Calculated properties

adsorbed nickel cluster of 5 atoms on clean NiAl(110), lowest-energy flat-lying configuration
functional: r²SCAN+rVV10
shortest Ni-Ni internuclear distance in the cluster: 2.31 Å
distance to the nearest surface Al atom: 2.27 Å
Q_Bader of the cluster: -2.12 e
cluster net spin magnetic moment from Hirshfeld analysis: 3.5 Bohr magnetons
cluster adhesion energy referenced to the unrelaxed gas-phase cluster in its supported shape (positive means bound): 10.52 eV

Ru(0001)-supported Ni6 cluster, lowest-energy flat-lying configuration
functional: r²SCAN+rVV10
shortest Ni-Ni internuclear distance in the cluster: 2.45 Å
distance to the nearest surface Ru atom: 2.38 Å
Q_Bader of the cluster: 0.07 e
cluster net spin magnetic moment from Hirshfeld analysis: 4.2 Bohr magnetons
cluster adhesion energy referenced to the unrelaxed gas-phase cluster in its supported shape (positive means bound): 14.67 eV

a 4-atom Ni cluster on bare AlN(10-10), lowest heaped or upright form
functional: r²SCAN+rVV10
shortest Ni-Ni internuclear distance in the cluster: 2.27 Å
distance to the nearest surface N atom: 1.90 Å
Q_Bader of the cluster: -0.44 e
cluster net spin magnetic moment from Hirshfeld analysis: 0.0 Bohr magnetons
cluster adhesion energy referenced to the unrelaxed gas-phase cluster in its supported shape (positive means bound): 7.74 eV

a 4-atom Ni cluster on bare ZrN(100), lowest heaped or upright form
functional: r²SCAN+rVV10
shortest Ni-Ni internuclear distance in the cluster: 2.26 Å
distance to the nearest surface N atom: 1.85 Å
Q_Bader of the cluster: -1.08 e
cluster net spin magnetic moment from Hirshfeld analysis: 1.7 Bohr magnetons
cluster adhesion energy referenced to the unrelaxed gas-phase cluster in its supported shape (positive means bound): 8.58 eV

a 6-atom Ni cluster on TiN(111), with a full layer of O in the places of the next N, lowest flat-lying form
functional: r²SCAN+rVV10
remark: an idealized termination
shortest Ni-Ni internuclear distance in the cluster: 2.27 Å
distance to the nearest surface O atom: 1.88 Å
Q_Bader of the cluster: 2.00 e
cluster net spin magnetic moment from Hirshfeld analysis: 7.0 Bohr magnetons
cluster adhesion energy referenced to the unrelaxed gas-phase cluster in its supported shape (positive means bound): 6.23 eV

a 2-atom Ni cluster on Si(111), with one H on each top Si atom, lowest form found, including any reaction with the surface
functional: r²SCAN+rVV10
remark: it reacts with the surface, and a lower structure may well be missing
shortest Ni-Ni internuclear distance in the cluster: 2.56 Å
distance to the nearest surface H atom: 1.65 Å
Q_Bader of the cluster: -0.33 e
cluster net spin magnetic moment from Hirshfeld analysis: 0.0 Bohr magnetons
cluster adhesion energy referenced to the unrelaxed gas-phase cluster in its supported shape (positive means bound): 5.87 eV

Ni_2 cluster adsorbed on a freestanding MoS2 monolayer with a top-side S vacancy concentration of 1/16, lowest-energy 3D or upright configuration
functional: r²SCAN+rVV10
shortest Ni-Ni internuclear distance in the cluster: 2.18 Å
distance to the nearest surface S atom: 2.16 Å
Q_Bader of the cluster: 0.35 e
cluster net spin magnetic moment from Hirshfeld analysis: 2.0 Bohr magnetons
cluster adhesion energy referenced to the unrelaxed gas-phase cluster in its supported shape (positive means bound): 2.92 eV

Ni 5-atom cluster on the bare (001) face of tetragonal W2N (β-Mo2N-type), lowest-energy 3D or upright configuration
functional: PBEsol
remark: the surface is metastable, as it has a lower form
shortest Ni-Ni internuclear distance in the cluster: 2.23 Å
distance to the nearest surface N atom: 1.84 Å
Q_Bader of the cluster: -0.66 e
cluster net spin magnetic moment from Hirshfeld analysis: 1.1 Bohr magnetons
cluster adhesion energy referenced to the unrelaxed gas-phase cluster in its supported shape (positive means bound): 12.66 eV

supported Ni_4 cluster on bare θ-TaN(0001), Ta-terminated, lowest-energy 3D or upright configuration
functional: PBEsol
shortest Ni-Ni internuclear distance in the cluster: 2.31 Å
distance to the nearest surface Ta atom: 2.45 Å
Q_Bader of the cluster: -1.54 e
cluster net spin magnetic moment from Hirshfeld analysis: 0.7 Bohr magnetons
cluster adhesion energy referenced to the unrelaxed gas-phase cluster in its supported shape (positive means bound): 11.94 eV

Rh(111)-supported Ni3 cluster, lowest-energy flat-lying configuration
functional: PBEsol
shortest Ni-Ni internuclear distance in the cluster: 2.40 Å
distance to the nearest surface Rh atom: 2.41 Å
Q_Bader of the cluster: 0.35 e
cluster net spin magnetic moment from Hirshfeld analysis: 1.8 Bohr magnetons
cluster adhesion energy referenced to the unrelaxed gas-phase cluster in its supported shape (positive means bound): 8.35 eV

Cu(111)-supported Ni5 cluster, lowest-energy flat-lying configuration
functional: r²SCAN+rVV10
shortest Ni-Ni internuclear distance in the cluster: 2.32 Å
distance to the nearest surface Cu atom: 2.38 Å
Q_Bader of the cluster: 0.05 e
cluster net spin magnetic moment from Hirshfeld analysis: 4.4 Bohr magnetons
cluster adhesion energy referenced to the unrelaxed gas-phase cluster in its supported shape (positive means bound): 9.04 eV

a 2-atom Ni cluster on α-cristobalite SiO2(101) with 4.9 F per nm², lowest heaped or upright form
functional: r²SCAN+rVV10
shortest Ni-Ni internuclear distance in the cluster: 2.08 Å
distance to the nearest surface O atom: 2.17 Å
Q_Bader of the cluster: 0.11 e
cluster net spin magnetic moment from Hirshfeld analysis: 2.1 Bohr magnetons
cluster adhesion energy referenced to the unrelaxed gas-phase cluster in its supported shape (positive means bound): 0.70 eV